Computed values

Cs2IBr [Pmmm, No. 47], 3 + 3 superlattice
functional: PBEsol
average distance d_avg from Br to the 8 nearest atoms: 3.749 Å